Simulation summary

hexagonal Y2PtAs2 in #194, (10-10) surface plane by r2SCAN => vacuum work function 3.93 eV
trigonal CaZrO in #164 by r2SCAN => net spin moment 0.00 Bohr magnetons per atom
Fe7Ge in Fm-3m, (331) surface by r2SCAN+rVV10 => surface formation energy 2.50 J/m2
triclinic Bi2NbO5 in #2 by r2SCAN+rVV10 => net spin moment 0.00 Bohr magnetons per atom
trigonal Ca3NiSi6 in #164 by PBEsol => volumetric mass density 2.89 g cm⁻³, energy above the lowest-energy combination of other phases 24 meV per atom, N(E_F) 0.28 per eV per atom
monoclinic Sn3S4 in #12 by AFQMC on cohesion (with the RPA's size correction) => AFQMC cohesive energy 3.64 eV per atom, relative correlation contribution to the cohesive energy 56 %
cubic Sr2AlOsO6 in #225 by r2SCAN => volumetric mass density 7.06 g cm⁻³, energy above the lowest-energy combination of other phases -49 meV per atom, E_coh per atom 5.86 eV per atom
Hf8C2N3 in C2/m, (20-1) surface by r2SCAN => vacuum work function 3.57 eV
monoclinic Zr4NbWN6 in #6 by r2SCAN => mean atomic volume 11.4 Å^3/atom
triclinic SrMoSiO6 in #1 by r2SCAN => mean atomic volume 14.1 Å^3/atom
orthorhombic MnCo3Ni4Ge4 in #58 by r2SCAN => net spin moment 0.11 Bohr magnetons per atom
triclinic GeSi2Te5 in #2 by r2SCAN+rVV10 => mean atomic volume 33.1 Å^3/atom